Computed values

formula; space group; functional; remark; formation energy per atom [eV atom⁻¹]
NiC2N2SeS; Cm; rev-vdW-DF2; -; 0.2
GaBaLiP2; C2/m; LDA; doubtful: it includes the strain energy of another functional's geometry; -0.8
WMoSr2O6; C2/m; MS1; doubtful; -2.4
Fe2Sr2BaSi4O14; C2; r²SCAN; -; -2.9